{"compound": "IrO2", "space_group": "P4_2/mnm", "system": "Os diffusion via vacancies, substituting for Ir, as a complex with a vacant Ir site", "method": "PBEsol on r2SCAN geometries", "remark": "not checked against measurements", "vacancy–solute binding energy, positive for attraction [eV]": 0.47}
{"compound": "substitutional N on an O site near the amorphous Al2O3/amorphous InGa3Zn2O8 interface", "system": "6.3 Å from interface 1 in a-InGa3Zn2O8, coordinated by 1 Ga, 2 In and 1 Zn", "method": "HISS", "remark": "one site in one model; includes a wider rearrangement of the stack; not converged with the cell's size; its depth differs with its charge; the same calculation in HSE06 missed its lab check", "U_eff (q = +1) [eV]": -0.01}
{"compound": "breaking of the Si-O bond in a cluster model of SiO2, Si(OH)3-OSi(OH)3, on reaction with H3PO4 in the aqueous phase", "system": "extra explicit waters: 2, etchant: 1 M, mechanism: associative", "method": "LC-ωPBE-D3(BJ)/SMD//B3LYP-D4", "remark": "this method missed its lab check", "Δ‡G at 25 °C (greatest increase from the reactants or any preceding local minimum) [kJ mol⁻¹]": 72.3, "lg(k/s⁻¹) per bond from Eyring theory at 25 °C and c(etchant) = 1 mol/L": 0.1}
{"compound": "Ni3Si", "space_group": "Pm-3m", "system": "Sn diffusion via vacancies, starting pair Sn_Ni–V_Ni, lowest pair with Sn at Si's site, elemental or spontaneous-vacancy rich limits, no competing compounds", "method": "PBEsol on r2SCAN geometries", "remark": "the same calculation in r2SCAN missed its lab check; an upper bound; diffusion in real samples may be far faster", "E_a for diffusion, equilibrium c_v, Ni-rich [eV]": 2.42, "E_a for diffusion, equilibrium c_v, Si-rich [eV]": 1.72}